We ran r2SCAN+U on MnPoO3 (Pnma) and found that its weak ferromagnetic magnetization μ_0M is 25.0 mT.